Calculated properties

Mg2ZrSiO6 (R3) by r2SCAN (remark: doubtful) -> directionally averaged hole effective mass (harmonic mean) 3.230 m0
PbBi2Te2Se2 (P2/m), +1.5% uniaxial strain along [100] by rev-vdW-DF2 (remark: doubtful: the gap is so narrow that the bands may be inverted) -> directionally averaged hole effective mass (harmonic mean) 0.138 m0